We ran r2SCAN+rVV10 on an O vacancy near the interface of amorphous Al₂O₃ on monolayer WSe₂ (z = 4.8 Å into a-Al₂O₃ (z = 0 at interface 1), bonding neighbors: 3 Al) (remark: one site in one model; includes a wider rearrangement of the stack; a lower structure may be missing; the same calculation in HSE06 missed its lab check) and found that its trap energy above the valence band of 1L WSe₂, +2/0 transition is 0.88 eV.